| formula | method | remark | rate constant k(25 °C) per path for descent of the step by hopping [s⁻¹] | rate constant k(100 °C) per path for descent of the step by hopping [s⁻¹] | rate constant k(250 °C) per path for descent of the step by hopping [s⁻¹] | rate constant k(400 °C) per path for descent of the step by hopping [s⁻¹] |
|---|---|---|---|---|---|---|
| isolated Mo(ads) at step B (triangular microfacet) of Ir(111) | transition-state theory on PBEsol with r2SCAN+rVV10's prefactor | the same calculation in r2SCAN+rVV10 missed its lab check on barriers | 1400 | 110000 | 1.6e+07 | 2.5e+08 |
| Cu/Cu(111), single adatom at a B-type step with alternating Cu and Si edge atoms | transition-state theory on PBEsol with r2SCAN+rVV10's prefactor | the same calculation in r2SCAN+rVV10 missed its lab check on barriers; the added element's arrangement is assumed | 3.1e+06 | 4.6e+07 | 1e+09 | 5.6e+09 |